beta-Si₃N₄, osmium-for-silicon substitution, charge +2, spin 1, about Cs symmetry, nucleus: Os with 4 N at 1.81 to 1.89 Å, part of the defect and with the most spin / PBEsol on HSE06 geometries (remark: transition-metal guests' couplings missed their lab check; the ground state is unsure; much of the isotropic part may be the PAW potential's error; the PAW potential made test molecules' isotropic parts too large; the orbital term is left out, and may be large; the isotropic part lacks core polarization) / isotropic part of the ¹⁸⁹Os hyperfine tensor -149 MHz